Simulation summary

Within DFT (r2SCAN), the (100) surface of RaBe2P2 (I4/mmm) (7.5 Å film) is found to have an ionization energy of 4.15 eV.